Computed values

Sn5Sb in Cm, monoclinic, (010) face, 12.1 Å slab by MACE-MPA-0 (machine-learned potential) -> γ_surf 0.32 J/m2